{"compound": "low-pressure Mg3BN3", "system": "Zn at the B position, 1/8 substitution", "method": "r2SCAN", "net spin moment of the cell [μB]": 1, "largest spin moment on one atom [μB]": 0.121}
{"compound": "Si5GeN8", "space_group": "Pm", "system": "C at the N position (C_N) (site 7 of 8), on 1 of 24 sublattice sites", "method": "PBE", "net spin moment of the cell [μB]": 1}